First-principles data

Compound  Case  Functional  Remark  Result
an O vacancy with added NH near the interface of amorphous Al2O3 on β-Ga2O3(-201)  1.1 Å into the β-Ga2O3 from interface 1  r2SCAN  one site in one model; not checked against measurements  binding energy with respect to a gas-phase NH radical, positive when bound, with charge q = 0 before and after 5.23 eV; binding energy (positive if bound) relative to a free NH radical (Fermi level at mid-gap of β-Ga2O3) 5.23 eV; binding energy (positive if bound) relative to a free NH radical (Fermi level at the CBM of β-Ga2O3) 5.23 eV
near-interface O vacancy with added NH, for a-SiO2 on a-InGaZnO4  2.2 Å into the amorphous InGaZnO4 from interface 1  HSE06  one site in one model; a lower structure may be missing; the passivant doesn't stay bonded at the defect; a nearby site is lower; a lower state of another sort isn't counted; includes a wider rearrangement of the stack; an unsure charge correction; not checked against measurements  NH binding energy Eb (free-radical reference, EF at the a-InGaZnO4 VBM, positive = bound) 9.09 eV; energy required to remove the bound NH as a free radical with the electron chemical potential at mid-gap of amorphous InGaZnO4 3.84 eV
a regular Si-Si bond with added NH near the interface of SiO2 on relaxed Si0.25Ge0.75(001)  0.7 Å into the Si0.25Ge0.75 from interface 2  HISS  one site in one model; a lower structure may be missing; not checked against measurements  binding energy with respect to a gas-phase NH radical, positive when bound, with charge q = 0 before and after 4.81 eV; energy released on binding a free NH radical, EF at the VBM of Si0.25Ge0.75 4.81 eV; NH binding energy vs. the free radical, positive when bound, EF at Si0.25Ge0.75 mid-gap 4.81 eV; Eb (positive = bound) vs. free NH radical, EF = E_CBM of Si0.25Ge0.75 4.81 eV
O vacancy complexed with NH near the o-HfO2(100)/a-SiO2 heterointerface  0.3 Å into the orthorhombic HfO2 from interface 1  HSE06  one site in one model; not checked against measurements  binding energy with respect to a gas-phase NH radical, positive when bound, with charge q = 0 before and after 6.24 eV; binding energy (positive if bound) relative to a free NH radical (Fermi level at mid-gap of orthorhombic HfO2) 4.73 eV; binding energy (positive if bound) relative to a free NH radical (Fermi level at the CBM of orthorhombic HfO2) 4.35 eV
O vacancy with added NH near the interface of Al2SiO5 on GaN(0001)  0.8 Å into the amorphous Al2SiO5 from interface 1, the Ga face, (0001), of GaN against Al2SiO5  HSE06  one site in one model; not checked against measurements  binding energy with respect to a gas-phase NH radical, positive when bound, with charge q = +1 before and after 3.78 eV; binding energy with respect to a gas-phase NH radical, positive when bound, with charge q = 0 before and after 5.79 eV; Eb (positive = bound) vs. free NH radical, EF = E_CBM of GaN 5.79 eV